{"formula": "ordered CdTe0.5S0.5", "sg": "Cm", "xc": "Stillinger-Weber (force field)", "ΔE_mix vs. P63mc CdS and P63mc CdTe [meV atom⁻¹]": 41.92}